Relaxed structures from a DFT study of the etch step (*Si)Si(OH)3 + OH(g) → *Si• + Si(OH)4(g) (OH• breaking the last Si-Si back bond; once the site has reacted with 2 H2O) on Si(110), with one H on each top Si atom

They can include metastable forms and reference structures, such as a clean host or a free molecule. Learned potentials proposed many of the starting structures, and made any amorphous part.

A slab (H29O4Si60, net moment 1 μB), relaxed in r2SCAN+rVV10 with the first 24 atoms held:
93
Lattice="11.531 0 0 0 10.8715 0 0 0 27.5" pbc="T T F"
H 0 0.874 6
H 3.844 0.874 6
H 7.687 0.874 6
H 1.922 3.203 6
H 5.766 3.203 6
H 9.609 3.203 6
H 0 6.309 6
H 3.844 6.309 6
H 7.687 6.309 6
H 1.922 8.639 6
H 5.766 8.639 6
H 9.609 8.639 6
Si 0 0 7.214
Si 3.844 0 7.214
Si 7.687 0 7.214
Si 1.922 4.077 7.214
Si 5.766 4.077 7.214
Si 9.609 4.077 7.214
Si 0 5.436 7.214
Si 3.844 5.436 7.214
Si 7.687 5.436 7.214
Si 1.922 9.513 7.214
Si 5.766 9.513 7.214
Si 9.609 9.513 7.214
Si 0.001 1.363 9.125
Si 3.846 1.358 9.133
Si 7.685 1.359 9.132
Si 1.925 2.717 9.127
Si 5.765 2.72 9.127
Si 9.607 2.717 9.128
Si 0 6.793 9.126
Si 3.845 6.791 9.137
Si 7.685 6.796 9.125
Si 1.922 8.148 9.124
Si 5.764 8.156 9.133
Si 9.609 8.151 9.125
Si 0.002 0 11.038
Si 1.926 4.075 11.045
Si 9.607 4.078 11.046
Si 0.002 5.429 11.042
Si 7.688 5.441 11.043
Si 1.917 9.508 11.038
Si 9.613 9.516 11.038
Si 7.688 -0.001 11.053
Si 5.767 4.077 11.052
Si 3.846 5.434 11.065
Si 5.762 9.513 11.058
Si 3.837 10.867 11.052
Si 5.753 2.666 12.911
Si 9.622 8.152 12.948
Si 3.835 1.347 12.983
Si 0.001 1.357 12.957
Si 7.691 1.365 12.978
Si 1.924 2.716 12.962
Si 9.618 2.718 12.964
Si 0.005 6.787 12.958
Si 3.841 6.791 12.99
Si 7.696 6.811 12.954
Si 1.92 8.153 12.957
Si 5.762 8.155 12.981
H 6.609 4.33 14.405
Si 7.671 5.331 14.763
Si 1.902 4.079 14.87
Si 9.626 4.075 14.88
Si 11.525 5.427 14.873
Si 1.91 9.515 14.871
Si 5.759 9.522 14.898
Si 9.627 9.501 14.863
Si 7.704 10.832 14.862
Si -0.001 10.866 14.867
Si 3.829 10.856 14.897
Si 3.664 5.607 15.019
H 4.936 4.976 15.424
H 7.33 6.011 16.045
H 3.796 0.845 16.117
H 7.778 0.8 16.105
H 11.522 0.863 16.084
H 1.849 3.184 16.073
H 9.615 3.204 16.095
H 0.013 6.299 16.087
H 3.297 6.604 16.065
H 5.774 8.645 16.109
H 9.62 8.624 16.075
H 1.877 8.656 16.091
H 6.622 2.078 16.375
O 5.9 2.714 16.449
H 3.348 3.176 17.393
O 3.963 3.682 17.931
Si 5.517 3.195 17.96
H 6.119 5.329 18.225
O 6.381 4.455 18.522
O 5.846 1.927 18.926
H 5.934 2.101 19.864
